* hydrogen interstitial (H_i) in the vicinity of the bixbyite In₂O₃(001)–amorphous Al₂O₃ interface, 0.6 Å from interface 2 in a-Al₂O₃, bonded to 1 O for q = +1 and to 2 Al for q = -1: HSE (remark: one site in one model; a metastable level; its depth differs with its charge; this method missed its lab check; includes rebonding) vertical level above valence band of bixbyite In2O3 (charge -1 to 0) 0.46 eV, E_relax after vertical transition (-1 → 0) 1.75 eV, configuration coordinate displacement ΔQ for the 0/-1 transition 5.8 amu^½ Å